Calculated properties

r2SCAN+rVV10 predicts that ordered ZnGa$_{0.5}$Al$_{0.5}$ (space group No. 160) has a density of 6.16 g/cm³, an energy above competing phases of 75 meV/atom, a cohesive energy of 2.46 eV/atom and a states at Fermi level of 0.31 per eV per atom.

r2SCAN+rVV10 predicts that indium vanadium telluride (In$_2$VTe$_4$) (space group No. 164) has a density of 5.69 g/cm³, an energy above competing phases of -5 meV/atom and a cohesive energy of 3.38 eV/atom.

r2SCAN+rVV10 gives copper indium chromium sulfide (Cu$_{15}$In$_4$CrS$_{20}$) (space group No. 82) a density of 4.70 g/cm³, an energy above competing phases of 24 meV/atom, a cohesive energy of 3.91 eV/atom and a states at Fermi level of 0.69 per eV per atom.

DFT-r2SCAN gives Ta4C3 (space group C2/m) a density of 14.61 g/cm³, an energy above competing phases of 22 meV/atom, a cohesive energy of 8.46 eV/atom and a states at Fermi level of 0.35 per eV per atom.

DFT-r2SCAN predicts that LaMg5Sb9Se9S11 (space group P1) has a density of 4.17 g/cm³, an energy above competing phases of 28 meV/atom and a cohesive energy of 3.41 eV/atom.

r2SCAN+rVV10 gives mercury cadmium zinc telluride (Hg$_2$CdZnTe$_4$) (space group No. 121) a density of 6.88 g/cm³, an energy above competing phases of 6 meV/atom and a cohesive energy of 2.15 eV/atom.

DFT-r2SCAN predicts that PbHf(BO$_3$)$_2$ (space group No. 148) has a density of 6.80 g/cm³, an energy above competing phases of -4 meV/atom and a cohesive energy of 6.59 eV/atom.

r2SCAN+rVV10 predicts that five-layer Aurivillius Sr$_2$Bi$_4$Ti$_5$O$_{18}$ (space group No. 41) has a density of 7.09 g/cm³, an energy above competing phases of 4 meV/atom, a cohesive energy of 5.86 eV/atom and a states at Fermi level of 0.00 per eV per atom.

DFT-r2SCAN predicts that ruthenium osmium silicide (Ru$_3$OsSi$_4$) (space group No. 166) has a density of 10.10 g/cm³, an energy above competing phases of 20 meV/atom, a cohesive energy of 6.28 eV/atom and a states at Fermi level of 0.12 per eV per atom.

DFT-r2SCAN predicts that Pd$_3$CuZn$_5$ intermetallic (space group No. 12) has a density of 9.57 g/cm³, an energy above competing phases of 23 meV/atom, a cohesive energy of 3.03 eV/atom and a states at Fermi level of 0.37 per eV per atom.

DFT-r2SCAN predicts that scandium oxide (Sc$_5$O$_4$) (space group No. 164) has a density of 4.27 g/cm³, an energy above competing phases of 69 meV/atom, a cohesive energy of 6.29 eV/atom and a states at Fermi level of 0.56 per eV per atom.

r2SCAN+rVV10 predicts that YPt$_2$CdBi$_2$ intermetallic (space group No. 122) has a density of 11.57 g/cm³, an energy above competing phases of 50 meV/atom, a cohesive energy of 4.52 eV/atom and a states at Fermi level of 0.37 per eV per atom.

DFT-r2SCAN gives Mg2Rh3Si (space group R-3m) a density of 7.00 g/cm³, an energy above competing phases of 166 meV/atom, a cohesive energy of 4.67 eV/atom and a states at Fermi level of 0.60 per eV per atom.

r2SCAN+rVV10 gives Ag$_2$HgSiTeS$_3$ (space group No. 8) a density of 5.84 g/cm³, an energy above competing phases of 68 meV/atom and a cohesive energy of 3.27 eV/atom.

r2SCAN+rVV10 gives NaW$_2$SbO$_8$ (space group No. 5) a density of 6.75 g/cm³ and a cohesive energy of 5.76 eV/atom.

DFT-r2SCAN gives gadolinium manganese nickel antimonide (GdMnNi$_2$Sb$_2$) (space group No. 122) a density of 8.05 g/cm³, an energy above competing phases of 103 meV/atom, a cohesive energy of 4.17 eV/atom and a states at Fermi level of 0.29 per eV per atom.

DFT-r2SCAN predicts that Sn2Ge (space group P42/ncm) has a density of 5.37 g/cm³ and an energy above competing phases of 39 meV/atom.

DFT-r2SCAN gives osmium iridium boride (Os$_2$IrB$_6$) (space group No. 59) a density of 12.73 g/cm³, an energy above competing phases of 36 meV/atom, a cohesive energy of 6.90 eV/atom and a states at Fermi level of 0.30 per eV per atom.

r2SCAN+rVV10 predicts that neodymium bismuth oxide (Nd$_2$BiO$_2$) (space group No. 139) has a density of 7.94 g/cm³, an energy above competing phases of -94 meV/atom and a states at Fermi level of 0.14 per eV per atom.

r2SCAN+rVV10 gives magnesium indium aluminum sulfide (MgInAlS$_4$) (space group No. 74) a density of 3.46 g/cm³ and a cohesive energy of 4.13 eV/atom.

r2SCAN+rVV10 predicts that lead gallium telluride (PbGa$_2$Te$_4$) (space group No. 97) has a density of 6.44 g/cm³, an energy above competing phases of 38 meV/atom and a cohesive energy of 3.12 eV/atom.

DFT-r2SCAN predicts that barium tellurite (BaTeO$_3$) (space group No. 76) has a density of 5.32 g/cm³, an energy above competing phases of 39 meV/atom and a cohesive energy of 4.62 eV/atom.

r2SCAN+rVV10 predicts that Rb3AgAu3 (space group Imm2) has a density of 7.47 g/cm³, an energy above competing phases of 84 meV/atom, a cohesive energy of 2.57 eV/atom and a states at Fermi level of 0.18 per eV per atom.

DFT-r2SCAN gives r-boron monosulfide (space group No. 166) a density of 2.46 g/cm³ and a cohesive energy of 5.05 eV/atom.